Relaxed structures from a DFT study of BAs (F-43m); in tension along [211]

They can include metastable forms, forms that only their symmetry keeps from distorting, and reference structures, such as a clean host or a free molecule. Many lattices were held, and may come from another functional.

The crystal (BAs), relaxed in r2SCAN with its tensile strain held at 1% and its other strains free:
{"group": "Cm", "cell": {"a": 5.867, "b": 3.379, "c": 3.39, "beta": 124.75}, "sites": [["As", "2a", 0.2501, 0.5, 0.2506], ["B", "2a", 0.4999, 0.5, 0.9994]]}

The crystal (BAs), relaxed in r2SCAN with its tensile strain held at 2.5% and its other strains free:
{"group": "Cm", "cell": {"a": 5.875, "b": 3.373, "c": 3.4, "beta": 123.99}, "sites": [["As", "2a", 0.2502, 0.5, 0.2514], ["B", "2a", 0.4998, 0.5, 0.9986]]}

The crystal (BAs), relaxed in r2SCAN with its tensile strain held at 5% and its other strains free:
{"group": "Cm", "cell": {"a": 5.886, "b": 3.364, "c": 3.419, "beta": 122.73}, "sites": [["As", "2a", 0.2502, 0.5, 0.2523], ["B", "2a", 0.4998, 0.5, 0.9977]]}

The crystal (BAs), relaxed in r2SCAN with its tensile strain held at 7.5% and its other strains free:
{"group": "Cm", "cell": {"a": 5.896, "b": 3.358, "c": 3.44, "beta": 121.51}, "sites": [["As", "2a", 0.25, 0.5, 0.2525], ["B", "2a", 0, 0, 0.9975]]}

The crystal (BAs), relaxed in r2SCAN with its tensile strain held at 10% and its other strains free:
{"group": "Cm", "cell": {"a": 5.905, "b": 3.355, "c": 3.463, "beta": 120.3}, "sites": [["As", "2a", 0.2494, 0.5, 0.2518], ["B", "2a", 0.0006, 0, 0.9982]]}

The crystal (BAs), relaxed in r2SCAN with its tensile strain held at 12.5% and its other strains free:
{"group": "Cm", "cell": {"a": 5.912, "b": 3.351, "c": 3.491, "beta": 119.16}, "sites": [["As", "2a", 0.2484, 0.5, 0.2502], ["B", "2a", 0.0016, 0, 0.9998]]}

The crystal (BAs), relaxed in r2SCAN with its tensile strain held at 15% and its other strains free:
{"group": "Cm", "cell": {"a": 5.915, "b": 3.349, "c": 3.525, "beta": 118.08}, "sites": [["As", "2a", 0.247, 0.5, 0.2473], ["B", "2a", 0.003, 0, 0.0027]]}

The crystal (BAs), relaxed in r2SCAN with its tensile strain held at 17.5% and its other strains free:
{"group": "Cm", "cell": {"a": 5.914, "b": 3.349, "c": 3.567, "beta": 117.1}, "sites": [["As", "2a", 0.2449, 0.5, 0.2426], ["B", "2a", 0.0051, 0, 0.0074]]}

The crystal (BAs), relaxed in r2SCAN with its tensile strain held at 20% and its other strains free:
{"group": "Cm", "cell": {"a": 5.893, "b": 3.346, "c": 3.641, "beta": 116.49}, "sites": [["As", "2a", 0.2404, 0.5, 0.2303], ["B", "2a", 0.0096, 0, 0.0197]]}

The crystal (BAs), relaxed in r2SCAN with its tensile strain held at 18.75% and its other strains free:
{"group": "Cm", "cell": {"a": 5.906, "b": 3.347, "c": 3.599, "beta": 116.73}, "sites": [["As", "2a", 0.243, 0.5, 0.2376], ["B", "2a", 0.007, 0, 0.0124]]}

The crystal (BAs), relaxed in r2SCAN with its tensile strain held at 18.12% and its other strains free:
{"group": "Cm", "cell": {"a": 5.91, "b": 3.347, "c": 3.583, "beta": 116.91}, "sites": [["As", "2a", 0.244, 0.5, 0.2403], ["B", "2a", 0.006, 0, 0.0097]]}

The crystal (BAs), relaxed in r2SCAN with its tensile strain held at 16.25% and its other strains free:
{"group": "Cm", "cell": {"a": 5.915, "b": 3.349, "c": 3.547, "beta": 117.6}, "sites": [["As", "2a", 0.2459, 0.5, 0.2448], ["B", "2a", 0.0041, 0, 0.0052]]}

The crystal (BAs), relaxed in PBEsol with its tensile strain held at 1% and its other strains free:
{"group": "Cm", "cell": {"a": 5.844, "b": 3.365, "c": 3.376, "beta": 124.74}, "sites": [["As", "2a", 0.2501, 0.5, 0.2507], ["B", "2a", 0.4999, 0.5, 0.9993]]}

The crystal (BAs), relaxed in PBEsol with its tensile strain held at 2.5% and its other strains free:
{"group": "Cm", "cell": {"a": 5.85, "b": 3.358, "c": 3.386, "beta": 123.97}, "sites": [["As", "2a", 0.2503, 0.5, 0.2517], ["B", "2a", 0.4997, 0.5, 0.9983]]}

The crystal (BAs), relaxed in PBEsol with its tensile strain held at 5% and its other strains free:
{"group": "Cm", "cell": {"a": 5.862, "b": 3.348, "c": 3.402, "beta": 122.69}, "sites": [["As", "2a", 0.2503, 0.5, 0.2528], ["B", "2a", 0.4997, 0.5, 0.9972]]}

The crystal (BAs), relaxed in PBEsol with its tensile strain held at 7.5% and its other strains free:
{"group": "Cm", "cell": {"a": 5.871, "b": 3.341, "c": 3.421, "beta": 121.43}, "sites": [["As", "2a", 0.2501, 0.5, 0.2533], ["B", "2a", 0.4999, 0.5, 0.9967]]}

The crystal (BAs), relaxed in PBEsol with its tensile strain held at 10% and its other strains free:
{"group": "Cm", "cell": {"a": 5.882, "b": 3.336, "c": 3.442, "beta": 120.21}, "sites": [["As", "2a", 0.2496, 0.5, 0.2531], ["B", "2a", 0.0004, 0, 0.9969]]}

The crystal (BAs), relaxed in PBEsol with its tensile strain held at 12.5% and its other strains free:
{"group": "Cm", "cell": {"a": 5.889, "b": 3.334, "c": 3.466, "beta": 119.01}, "sites": [["As", "2a", 0.2487, 0.5, 0.2519], ["B", "2a", 0.0013, 0, 0.9981]]}

The crystal (BAs), relaxed in PBEsol with its tensile strain held at 15% and its other strains free:
{"group": "Cm", "cell": {"a": 5.894, "b": 3.33, "c": 3.497, "beta": 117.9}, "sites": [["As", "2a", 0.2475, 0.5, 0.2497], ["B", "2a", 0.0025, 0, 0.0003]]}

The crystal (BAs), relaxed in PBEsol with its tensile strain held at 20% and its other strains free:
{"group": "Cm", "cell": {"a": 5.886, "b": 3.328, "c": 3.589, "beta": 116.04}, "sites": [["As", "2a", 0.2423, 0.5, 0.2373], ["B", "2a", 0.0077, 0, 0.0127]]}

The crystal (BAs), relaxed in PBEsol with its tensile strain held at 18.75% and its other strains free:
{"group": "Cm", "cell": {"a": 5.893, "b": 3.328, "c": 3.556, "beta": 116.38}, "sites": [["As", "2a", 0.2445, 0.5, 0.243], ["B", "2a", 0.0055, 0, 0.007]]}

The crystal (BAs), relaxed in PBEsol with its tensile strain held at 17.5% and its other strains free:
{"group": "Cm", "cell": {"a": 5.894, "b": 3.328, "c": 3.537, "beta": 116.89}, "sites": [["As", "2a", 0.2456, 0.5, 0.2455], ["B", "2a", 0.0044, 0, 0.0045]]}

The crystal (BAs), relaxed in RPBE with its tensile strain held at 1% and its other strains free:
{"group": "Cm", "cell": {"a": 5.933, "b": 3.417, "c": 3.428, "beta": 124.75}, "sites": [["As", "2a", 0.2501, 0.5, 0.2506], ["B", "2a", 0.4999, 0.5, 0.9994]]}

The crystal (BAs), relaxed in RPBE with its tensile strain held at 2.5% and its other strains free:
{"group": "Cm", "cell": {"a": 5.941, "b": 3.411, "c": 3.439, "beta": 123.99}, "sites": [["As", "2a", 0.2502, 0.5, 0.2514], ["B", "2a", 0.4998, 0.5, 0.9986]]}

The crystal (BAs), relaxed in RPBE with its tensile strain held at 5% and its other strains free:
{"group": "Cm", "cell": {"a": 5.953, "b": 3.403, "c": 3.457, "beta": 122.74}, "sites": [["As", "2a", 0.2502, 0.5, 0.2521], ["B", "2a", 0.4998, 0.5, 0.9979]]}

The crystal (BAs), relaxed in RPBE with its tensile strain held at 7.5% and its other strains free:
{"group": "Cm", "cell": {"a": 5.964, "b": 3.398, "c": 3.479, "beta": 121.52}, "sites": [["As", "2a", 0.2499, 0.5, 0.2522], ["B", "2a", 0.0001, 0, 0.9978]]}

The crystal (BAs), relaxed in RPBE with its tensile strain held at 10% and its other strains free:
{"group": "Cm", "cell": {"a": 5.974, "b": 3.393, "c": 3.503, "beta": 120.33}, "sites": [["As", "2a", 0.2493, 0.5, 0.2516], ["B", "2a", 0.0007, 0, 0.9984]]}

The crystal (BAs), relaxed in RPBE with its tensile strain held at 12.5% and its other strains free:
{"group": "Cm", "cell": {"a": 5.98, "b": 3.391, "c": 3.534, "beta": 119.21}, "sites": [["As", "2a", 0.2483, 0.5, 0.2498], ["B", "2a", 0.0017, 0, 0.0002]]}

The crystal (BAs), relaxed in RPBE with its tensile strain held at 17.5% and its other strains free:
{"group": "Cm", "cell": {"a": 5.978, "b": 3.387, "c": 3.618, "beta": 117.24}, "sites": [["As", "2a", 0.2444, 0.5, 0.2408], ["B", "2a", 0.0056, 0, 0.0092]]}

The crystal (BAs), relaxed in RPBE with its tensile strain held at 15% and its other strains free:
{"group": "Cm", "cell": {"a": 5.982, "b": 3.389, "c": 3.572, "beta": 118.18}, "sites": [["As", "2a", 0.2467, 0.5, 0.2464], ["B", "2a", 0.0033, 0, 0.0036]]}
